Calculated properties

formula; space group; case; functional; remark; result
Sc4RuCuAgGa; R3m; 1 + 1 superlattice; r2SCAN-L; -; density of states N(E) averaged over approximately EF ± 0.4 eV 0.612 states/eV per atom
tetragonal Sn2Co; I4/mcm, No. 140; -; HISS; -; density of states N(E) averaged over approximately EF ± 0.4 eV 0.287 states/eV per atom
tetragonal ZnAgPd2; P4/mmm, No. 123; -; HSE06 hybrid DFT; -; density of states N(E) averaged over approximately EF ± 0.4 eV 0.196 states/eV per atom
orthorhombic PtYGe2; Cmcm, No. 63; -; vdW-DF-cx; -; density of states N(E) averaged over approximately EF ± 0.4 eV 0.340 states/eV per atom
tetragonal Pd2VTa5; P-4m2, No. 115; -; r2SCAN meta-GGA; -; "density of states N(E) averaged over approximately EF ± 0.4 eV 0.860 states/eV per atom; spin polarization around the Fermi energy 13.40 %; largest atomic spin magnetic moment 1.239 μ_B"
hexagonal InTe; P63/mmc, No. 194; -; r2SCAN meta-GGA; -; density of states N(E) averaged over approximately EF ± 0.4 eV 0.310 states/eV per atom
monoclinic ordered CoAl0.5Ga0.5Ge; P21/c, No. 14; SL with (m, n) = (2, 2); DFT (PBEsol); -; density of states N(E) averaged over approximately EF ± 0.4 eV 0.561 states/eV per atom
tetragonal Mn2B; I4/mcm, No. 140; -; MS-PBEl; doubtful: the average over energy may be far from the value at the Fermi level itself, and can even change the other way; density of states N(E) averaged over approximately EF ± 0.4 eV 0.936 states/eV per atom
hexagonal TiTa; P-6m2, No. 187; SL with (m, n) = (1, 1); vdW-DF3-opt1; -; density of states N(E) averaged over approximately EF ± 0.4 eV 1.418 states/eV per atom
orthorhombic NiRh2W; Amm2, No. 38; -; r2SCAN meta-GGA; doubtful: the average over energy may be far from the value at the Fermi level itself, and can even change the other way; density of states N(E) averaged over approximately EF ± 0.4 eV 0.693 states/eV per atom
orthorhombic Mo2NbZrGe2; Pmn21, No. 31; -; HSE06 hybrid DFT; -; density of states N(E) averaged over approximately EF ± 0.4 eV 0.470 states/eV per atom
orthorhombic GaAlCo2Sc; Cmme, No. 67; SL with (m, n) = (2, 2); r2SCAN meta-GGA; -; density of states N(E) averaged over approximately EF ± 0.4 eV 0.605 states/eV per atom
NiSnBiSb; Pm; 1 + 1 superlattice; HSE06 hybrid DFT; -; density of states N(E) averaged over approximately EF ± 0.4 eV 0.390 states/eV per atom
orthorhombic PdGe; -; -; r2SCAN+SOC; -; density of states N(E) averaged over approximately EF ± 0.4 eV 0.260 states/eV per atom
tetragonal Sn2Mg2Sr; I4/mmm, No. 139; -; vdW-DF-cx; -; density of states N(E) averaged over approximately EF ± 0.4 eV 0.354 states/eV per atom
trigonal ordered Ta0.5Nb0.5PtSe3Te; P3m1, No. 156; SL with (m, n) = (1, 1); M11-L; -; density of states N(E) averaged over approximately EF ± 0.4 eV 0.365 states/eV per atom
monoclinic ordered CdTe0.5S0.5Se2; C2/m, No. 12; SL with (m, n) = (2, 2); v2-sregTM; doubtful: the k-mesh, or the interpolation on it, may be too coarse; density of states N(E) averaged over approximately EF ± 0.4 eV 0.139 states/eV per atom
orthorhombic Pt3Fe3NbTi; Pmmm, No. 47; SL with (m, n) = (2, 2); DFT (PBEsol); -; "density of states N(E) averaged over approximately EF ± 0.4 eV 0.765 states/eV per atom; spin polarization around the Fermi energy -54.46 %; largest atomic spin magnetic moment 2.462 μ_B"
Ti2Al2N; R-3m; -; mBEEF; -; density of states N(E) averaged over approximately EF ± 0.4 eV 0.487 states/eV per atom
tetragonal AgCuPd4Fe2; P4/mmm, No. 123; SL with (m, n) = (1, 1); DFT-LDA; -; "density of states N(E) averaged over approximately EF ± 0.4 eV 0.757 states/eV per atom; spin polarization around the Fermi energy -42.09 %; largest atomic spin magnetic moment 2.892 μ_B"
orthorhombic BiSc3Se2; Immm, No. 71; -; r2SCAN meta-GGA; -; density of states N(E) averaged over approximately EF ± 0.4 eV 0.573 states/eV per atom
tetragonal ordered Cd0.5Hg0.5S; P4/mmm, No. 123; SL with (m, n) = (3, 3); DFT (PBEsol); -; density of states N(E) averaged over approximately EF ± 0.4 eV 0.335 states/eV per atom
monoclinic Sn2Ag3Cu3; P21/m, No. 11; SL with (m, n) = (2, 2); r2SCAN meta-GGA; -; density of states N(E) averaged over approximately EF ± 0.4 eV 0.266 states/eV per atom
monoclinic TaHfS2Se2; Cm, No. 8; -; r2SCAN meta-GGA; -; density of states N(E) averaged over approximately EF ± 0.4 eV 0.361 states/eV per atom